Calculated properties

C15 LaRh2 [No. 227] by r2SCAN → E_f -0.73 eV per atom
MgTa2B6 [No. 191] by r2SCAN → E_f -0.61 eV per atom
La2GaSi2 [No. 71] by r2SCAN → E_f -0.68 eV per atom
NH4GaBP2O8(OH) [No. 14] by r2SCAN → E_f -1.80 eV per atom
CeCuIn [No. 189] by r2SCAN → E_f -0.40 eV per atom
Pb3Cd2O8 [C2/m] by r2SCAN → E_f -1.04 eV per atom
CaPt3Ga6 [No. 11] by r2SCAN → E_f -0.68 eV per atom
La3Cu2Ge3 [Cmcm] by r2SCAN → E_f -0.74 eV per atom